AgGaSc in P-6m2, uniaxially strained by -0.75% along [1-100] by HSE06 => lowest optical phonon frequency at Γ (imaginary shown as negative) 93.10 cm^-1
LuMn2Sb2 in P-3m1 by PBEsol => lowest optical phonon frequency at Γ (imaginary shown as negative) 80.25 cm^-1
strontium nitride fluoride in R-3m by PBEsol => lowest optical phonon frequency at Γ (imaginary shown as negative) 107.1 cm^-1, mean high-frequency relative permittivity 4.757, direction-averaged CLTE at 300 K 21.30 ×10⁻⁶ K⁻¹, CTE perpendicular to c at 300 K 17.30 ×10⁻⁶ K⁻¹, c-axis coefficient of thermal expansion (CTE) at 300 K 29.32 ×10⁻⁶ K⁻¹, Grüneisen γ(300 K) 1.843
Cd3SSe4Zn2 in Imm2, (001)-plane biaxial strain: -0.75% by r2SCAN => lowest optical phonon frequency at Γ (imaginary shown as negative) 36.26 cm^-1